Formula, System, Functional, Remark, "Pseudocubic lattice parameter, shortest axis [Å]", Intermediate axis length of the pseudocubic unit cell [Å], Longest pseudocubic lattice constant [Å]
monoclinic (P21/c) ZrO2 with Ge on 6.25% of the cation sites, "clamped to the polar phase's (001) plane at 0% biaxial strain, in its own lowest orientation, one quasi-random Zr30Ge2O64 cell", LDA, not checked against measurements, 4.998, 5.225, 5.228